Computed values

adsorbate-free W(110), surface W atom (bonded to 10 W, and to O of the adsorbate; level with the adsorbate-free surface's top heavy atom) beside the adsorbed product of the step MoO2Cl2 → MoO2Cl* + Cl*, surface coverage 0.88 nm⁻² / r2SCAN+rVV10 (remark: the product may have lower forms) / minimum W–W bond length: 2.68 Å / largest bond length d(W–W): 3.28 Å / tungsten–oxygen bond distance to the adsorbate: 2.19 Å